Calculated properties

* Mg₃Ga₂Al, (010) surface slab, ~7 Å thick ({001} of the parent tetragonal lattice), outermost Mg replaced by In: DFT-r2SCAN (remark: doubtful) DOS within ~0.2 eV of EF 0.398 states/eV per atom
* CaCu₂Si (P6₃/mmc): WC DOS within ~0.2 eV of EF 0.367 states/eV per atom
* PtNiCu₂Al₆(010) (Cm), thickness t = 4.1 Å: DFT (LDA) DOS within ~0.2 eV of EF 0.488 states/eV per atom
* Ti₃IrCo₂(101̄0) (P3̄m1), thickness t = 7.3 Å: DFT-r2SCAN (remark: doubtful) DOS within ~0.2 eV of EF 0.682 states/eV per atom, spin polarisation of the electronic states near the Fermi level 14.61 %, maximum site-projected spin moment 1.556 μ_B
* ZrTa₈Nb₂, (001) surface slab, ~7 Å thick, indexed on the ordered crystal's axes, outermost Ta replaced by Hf: HISS DOS within ~0.2 eV of EF 0.853 states/eV per atom
* CaYPt4Sn2 (P-6m2), (11-20) surface, 6.8 Å film: HISS (remark: doubtful) DOS within ~0.2 eV of EF 0.358 states/eV per atom
* Mn₂Fe₅Co (I4mm): DFT-r2SCAN DOS within ~0.2 eV of EF 0.831 states/eV per atom, spin polarisation of the electronic states near the Fermi level -69.04 %, maximum site-projected spin moment 3.431 μ_B
* SnTe₅(100) (P2/m), thickness t = 21.9 Å: optB86b-vdW DOS within ~0.2 eV of EF 0.669 states/eV per atom